{"compound": "hexagonal Ir3YB2", "space_group": "P6/mmm", "method": "PET-OMat-S (machine-learned potential)", "formation enthalpy [eV per atom]": -0.69}
{"compound": "rhombohedral SnCuAsSb", "space_group": "R3m", "method": "revTPSS", "remark": "doubtful: it includes the strain energy of another functional's geometry", "formation enthalpy [eV per atom]": 0.18}
{"compound": "monoclinic AlAgSeTe", "space_group": "Cc", "method": "LAK", "formation enthalpy [eV per atom]": -0.58}
{"compound": "orthorhombic AlGa2Mn3", "space_group": "Cmmm", "method": "hybrid DFT (HSE06)", "remark": "doubtful", "formation enthalpy [eV per atom]": -0.12}
{"compound": "orthorhombic Ag2SiS3", "space_group": "Cmc2_1", "method": "MACE-MPA-0 (machine-learned potential)", "formation enthalpy [eV per atom]": -0.37}
{"compound": "rhombohedral Ga2In5P7", "space_group": "R3m", "method": "DFT (r2SCAN)", "formation enthalpy [eV per atom]": -0.39}
{"compound": "trigonal PtSnTiS6", "space_group": "P3m1", "method": "HSE06+D3(BJ)", "formation enthalpy [eV per atom]": -0.89}
{"compound": "Rh2Co4AlGa5", "space_group": "I4/mmm", "method": "SevenNet-l3i5 (machine-learned potential)", "formation enthalpy [eV per atom]": -0.48}
{"compound": "tetragonal ZnCa3N2O", "space_group": "P4/mmm", "method": "TM", "formation enthalpy [eV per atom]": -1.38}
{"compound": "CdSn3Te4", "space_group": "P4/mmm", "method": "DFT (PBEsol)", "formation enthalpy [eV per atom]": -0.28}
{"compound": "tetragonal Ag5Pt", "space_group": "P4/mmm", "method": "PET-OMAD-S (machine-learned potential)", "formation enthalpy [eV per atom]": 0.01}
{"compound": "cubic Ir2Li", "space_group": "Fd-3m", "method": "MACE-MPA-0 (machine-learned potential)", "formation enthalpy [eV per atom]": 0.11}
{"compound": "GePb8C", "space_group": "R3m", "method": "hybrid DFT (HSE06)", "formation enthalpy [eV per atom]": 0.67}
{"compound": "Ti2InB2", "space_group": "Cmmm", "method": "PET-MAD-S 1.6 (machine-learned potential)", "formation enthalpy [eV per atom]": -0.69}
{"compound": "monoclinic Ca3V2O8 (tricalcium divanadate)", "space_group": "C2/m", "experimental value": "Ca3V2O8 (R3c): formation enthalpy = -3782.5 kJ/mol (298 K)", "method": "DFT (PBEsol)", "formation enthalpy [eV per atom]": -2.89}
{"compound": "MgZn3TeSe3", "space_group": "Pm", "method": "DFT (PBEsol)", "formation enthalpy [eV per atom]": -0.71}
{"compound": "hexagonal Pt6WTi", "space_group": "P-6m2", "method": "DFT (r2SCAN)", "formation enthalpy [eV per atom]": -0.58}
{"compound": "rhombohedral GaPd2Sr", "space_group": "R-3m", "method": "DFT (LDA)", "formation enthalpy [eV per atom]": -0.70}
{"compound": "monoclinic Sc5Y3O4", "space_group": "C2", "method": "MACE-MPA-0 (machine-learned potential)", "formation enthalpy [eV per atom]": -1.96}
{"compound": "cubic KLiSO4 (lithium potassium sulphate)", "space_group": "F-43m", "method": "hybrid DFT (HSE06)", "formation enthalpy [eV per atom]": -2.02}
{"compound": "RbK3Na2As2", "space_group": "P3m1", "method": "MACE-MPA-0 (machine-learned potential)", "formation enthalpy [eV per atom]": -0.36}
{"compound": "orthorhombic RuPdCaSiGe", "space_group": "C222_1", "method": "rev-vdW-DF2", "formation enthalpy [eV per atom]": -0.64}
{"compound": "Ga4Al3PAs6", "space_group": "R3m", "method": "DFT (PBEsol)", "formation enthalpy [eV per atom]": -0.38}
{"compound": "trigonal ordered Ba0.5Sr0.5AgGa", "space_group": "P-3m1", "method": "DFT (r2SCAN)", "formation enthalpy [eV per atom]": -0.34}
{"compound": "rhombohedral Ti5W", "space_group": "R32", "method": "MACE-MPA-0 (machine-learned potential)", "formation enthalpy [eV per atom]": 0.07}
{"compound": "cubic RhRuMnHf", "space_group": "F-43m", "method": "OFR2", "formation enthalpy [eV per atom]": -0.50}
{"compound": "ScPtAg", "space_group": "I4mm", "method": "DFT (LDA)", "formation enthalpy [eV per atom]": -0.74}
{"compound": "hexagonal IrAuO2", "space_group": "P6_3/mmc", "method": "LAK", "formation enthalpy [eV per atom]": -0.62}
{"compound": "tetragonal ordered Ba0.8Ca0.2Se", "space_group": "I4/mmm", "method": "rVV10", "remark": "doubtful: it includes the strain energy of another functional's geometry", "formation enthalpy [eV per atom]": -2.06}
{"compound": "tetragonal La2AsTe", "space_group": "P4/mmm", "method": "hybrid DFT (HSE06)", "formation enthalpy [eV per atom]": -1.82}
{"compound": "trigonal ordered Ba0.5Sr0.5Al2O4", "space_group": "P-31m", "method": "r²SCAN+D4", "formation enthalpy [eV per atom]": -3.36}
{"compound": "tetragonal ZnPb3Se4", "space_group": "I-42m", "method": "DFT (PBEsol)", "formation enthalpy [eV per atom]": -0.33}